Compound	Symmetry	Case	Method	Remark	Result	experiment
Sr2HfZrO6	Pm	-	GGA-PBEsol	-	formation energy -3.26 eV per atom	-
NiAuSn	I4/mmm	-	r²SCAN	-	lowest optical phonon at the zone centre (negative if imaginary) 62.90 cm⁻¹	-
MgZn3STe3	R3m	-	mTASK	doubtful	mean electron effective mass 0.28 electron masses	-
Sc2CH2	P-3m1	-0.5% (0001) biaxial strain	r2SCAN+rVV10	-	density of states within about 0.2 eV of the Fermi level 0.113 states/eV per atom; energy relative to the unstrained cell 0.499 meV/atom; mean in-plane stress, positive in tension -1.518 GPa	-
Cs3Sc2AlSb3H3	R3	-	GGA-PBEsol	-	mean electron effective mass 1.06 electron masses	-
InAlSb2	P-4m2	+2% biaxial strain in the (001) plane, other dimensions held	GGA-PBEsol	-	calculated band gap 0.27 eV	-
Sr3Al2As3P	C2	-	r²SCAN	-	volume 26.4 Å³ per atom	-
CdSnZn2Te4	I-4	-	GGA-PBEsol	doubtful: the cell is unstable against strain in DFT	elastic constant C11 51.67 GPa; elastic constant C12 37.35 GPa; elastic constant C13 35.26 GPa; elastic constant C33 44.21 GPa; elastic constant C44 -9.07 GPa	-
BaPtZn	P63/mmc	+1% uniaxial strain along [11-20]	HSE	-	calculated band gap 0.00 eV	-
monoclinic ZrO2	P2_1/c	-3.6% [010] uniaxial strain	r²SCAN	-	energy relative to the unstrained cell 10.42 meV/atom; uniaxial stress, positive in tension -7.938 GPa	-
Ba2AuAs	R3m	-	GGA-PBEsol	doubtful	static dielectric constant 18.0	-
ZrTi2W	P4/mmm	-	r²SCAN	-	volume 18.1 Å³ per atom	-
KNaCdTe2	I-4m2	on the lattice of KNaHgTe2	evGW0@r2SCAN	-	calculated smallest direct gap 2.090 eV	-
Ga4Al2P5Sb	P3m1	-	r2SCAN+rVV10	doubtful: it includes the strain energy of another functional's geometry	formation energy -0.43 eV per atom	-
MgSe	P4/nmm	-	DD-r2SCANH	-	calculated band gap 3.74 eV	MgSe (zincblende, F-43m): band gap 4.0 eV
ZrNbAl4	F-43m	-	SCAN	-	formation energy -0.45 eV per atom	-
LaSe2	C2/m	-	HSE	-	calculated smallest direct gap 2.527 eV	-
Ca2MgS3	Immm	-	r²SCAN	-	volume 21.3 Å³ per atom	-
CsSnBr3	R-3c	-	GGA-PBEsol	-	highest zone-centre vibration of the computed cell 152.7 cm⁻¹	-
Sr2LaNbO6	I4/m	-	r²SCAN	-	mean electron effective mass 0.90 electron masses	-
CaMgTe2	R-3m	-	r²SCAN	-	volume 29.3 Å³ per atom	-
BaRu2P2	Fmmm	-	MS-B86bl	-	density of states within about 0.4 eV of the Fermi level 0.339 states/eV per atom	-
TaRuNiCu	I-4m2	-	r²SCAN	-	density of states within about 0.2 eV of the Fermi level 0.530 states/eV per atom; mean Fermi velocity 4.363 10⁵ m/s; Drude plasma energy (mean over directions) 4.836 eV; Drude plasma energy (in the basal plane) 4.241 eV; Drude plasma energy (along c) 5.847 eV; resistivity times mean free path, ρλ (mean over directions) 10.45 10⁻¹⁶ Ω m²	-
Cd2HgZnTe4	P3m1	+6.75% [0001]/[11-20] shear strain	HSE	-	lowest optical phonon at the zone centre (negative if imaginary) 21.95 cm⁻¹	-